First-principles data

[r²SCAN] La2CrAl3 (10-10) surface (space group P6_3/mmc, No. 194), 9.9 Å thin film: net magnetic moment = 0.54 μB per atom
[PBEsol] CaMn2Sb2 (space group P-3m1, No. 164) (remark: not the ground state): net magnetic moment = 1.20 μB per atom
[r²SCAN+rVV10] MnRh2Sb (100) surface (space group I4/mmm, No. 139), 6.1 Å thin film: net magnetic moment = 1.09 μB per atom
[HSE06] Cu2AgNi3O6 (space group C2/m): net magnetic moment = 0.25 μB per atom